{"compound": "CaZrRhAl", "space_group": "F-43m", "method": "DFT-PBEsol", "calculated smallest direct gap [eV]": 1.134}
{"compound": "SrZn2P", "space_group": "I-4m2", "method": "DFT-r2SCAN", "density of states within about 0.2 eV of the Fermi level [states/eV per atom]": 0.317, "mean Fermi velocity [10⁵ m/s]": 5.954, "Drude plasma energy (mean over directions) [eV]": 3.833, "Drude plasma energy (in the basal plane) [eV]": 4.077, "Drude plasma energy (along c) [eV]": 3.289, "resistivity times mean free path, ρλ (mean over directions) [10⁻¹⁶ Ω m²]": 21.44}